| Formula | Space group | Case | Theory | Median mean free path of heat carriers [nm] | Median vg (heat carriers) [km s⁻¹] | κ-weighted median phonon relaxation time [ps] |
|---|---|---|---|---|---|---|
| SrZrSi3O9 | P-6c2 | at 600 K | r2SCAN | 9.2 | 3.1 | 2.5 |
| Ca8Bi3Sb3 | C2 | at 600 K | r2SCAN+rVV10 | 10 | 1.8 | 4.5 |
| LiU3O8 | Amm2 | at 300 K | r2SCAN+U | 33 | 2.8 | 7.9 |
| TlYbS2 | R-3m | at 300 K | r2SCAN | 11 | 1.5 | 6.8 |
| BaAl2Se2S2 | Cccm | at 300 K | r2SCAN+rVV10 | 22 | 2.0 | 12 |
| PdPtS2 | Pmna | at 300 K | r2SCAN | 160 | 2.5 | 57 |
| Sr2Ga2O5 | Pbca | at 600 K | r2SCAN | 18 | 3.1 | 5.8 |
| jeppeite (potassium hexatitanate) | - | at 600 K | r2SCAN | 7.8 | 3.4 | 2.1 |
| CaMg2WN4 | Pmn2_1 | at 300 K | r2SCAN | 110 | 3.3 | 29 |
| MgInGaS4 | I-4 | at 600 K | r2SCAN | 43 | 2.3 | 15 |
| DyBi2O4Br | P4/mmm | at 600 K | r2SCAN | 18 | 2.1 | 7.9 |
| L12 TiIr3 | Pm-3m | at 300 K | r2SCAN | 44 | 2.6 | 17 |
| YFeTeO6 | P-31c | at 300 K | r2SCAN+U | 46 | 3.3 | 13 |
| Li3AuO3 | P4_2/mnm | at 300 K | r2SCAN | 120 | 2.6 | 39 |
| Cs2Ni3S4 | Fmmm | at 300 K | r2SCAN | 11 | 2.0 | 6.1 |
| SrAl4Sb2O12 | I4/m | at 600 K | r2SCAN | 9.3 | 2.9 | 3.4 |